Compound  Symmetry  Case  Functional  Remark  Result
SnRuLa  -  (001) film, around 10 Å in thickness, indices relative to the ordered structure's axes, outermost La exchanged for Lu  SG4  -  E_vac − E_F 3.23 eV
caesium uranate  I4/mmm  Nb_U center, on 1 of 5 sublattice sites  DD-r2SCANH  doubtful: the run may have ended in a false, metastable or unconverged electronic or spin state  computed maximum gap around the Fermi energy 3.869 eV; computed HOMO-LUMO gap 0.000 eV; maximum local spin moment 0.213 μ_B